Computed values

Formula & System & Theory & Remark & Excess stress per face along the cell's 4.91 Å edge (positive if tensile) [N/m] & Excess stress per face perpendicular to the cell's 4.91 Å edge (positive if tensile) [N/m] & Magnitude of the shear excess stress per face along the cell's 4.91 Å edge [N/m] \\
\hline
unsupported (101) nanosheet comprising 8 cationic layers of orthorhombic Pca21-ZrO2 & polar axis c, at -3% biaxial strain, bare, faces named by its polarization as cut & r2SCAN+rVV10 & not checked against measurements; the film left that phase as it relaxed, and what it became depends on the search & -1.06 & 17.06 & 0.03 \\